Simulation summary

According to PBE, hexagonal ZrIn2N2S2 [P-6m2, hexagonal] has a volume of 18.2 Å³ per atom.
According to WC, TiWCN [R3m] (at 3 GPa) has an electronic density of states near the Fermi level (within about 0.2 eV) of 0.334 states/eV per atom and a Fermi-surface average of vF of 6.292 10⁵ m/s.
According to PET-MAD-S 1.6 (machine-learned potential), hexagonal WC (tungsten carbide) [P63mc, hexagonal] has a bulk modulus of 261 GPa. In experiments on WC (P-6m2), the bulk modulus is 421 GPa.
According to PET-OMat-S (machine-learned potential), TiRuIrAl [P4mm] (remark: without LO-TO splitting) has a highest-frequency Γ mode without LO–TO splitting of 397 cm-1.